| Crystal | Symmetry | Case | Theory | Theoretical Eg [eV] |
|---|---|---|---|---|
| POF | P21 | +2.4% uniaxial strain along [001] | HSE06+D3 | 5.38 |